MoIr5 [Cmmm, no. 65]; r2SCAN; lowest optical-branch frequency at the BZ center (negative for an imaginary mode): 96.98 cm^-1
cobalt monosilicide [Pnma, no. 62]; GFN1-xTB (tight binding) (remark: doubtful: it relaxed to a cell whose proportions differ from the given one's by over 8%); lowest optical-branch frequency at the BZ center (negative for an imaginary mode): 118.9 cm^-1